Computed values

crystal; symmetry; case; theory; remark; vertical optical emission energy, conduction band to defect, charge +4 before capture [eV]; vertical photoionisation energy for electron release from charge state +3 [eV]
monoclinic HfO2; P21/c; interstitial C, net spin 0 μB at charge +4 and 1 μB at charge +3, in a metastable form at charge +3; HISS; "one charge is never the lowest (negative U); such values missed their lab check"; 0.28; 2.72